Simulation summary

An O atom (in C2CoNO3; bonded to N) of the adsorbed product of the step Co(CO)3(NO) → Co(CO)2(NO)* + CO on (1̄11)-oriented monoclinic HfO₂ after surface hydroxylation (2.3 × 10¹⁴ terminal and 2.3 × 10¹⁴ bridging OH groups/cm²) (adsorbate coverage of 0.76 per nm²) was studied in PBEsol ΔSCF on r2SCAN+rVV10 geometries (remark: not checked against measurements; the product may have lower forms; less sure, as electrons probably drifted into a level that the hole pulls down), where its O 1s core-electron binding energy shift (ΔCEBE) relative to O bound to N in an isolated Co(CO)₃(NO) molecule equals -1.92 eV.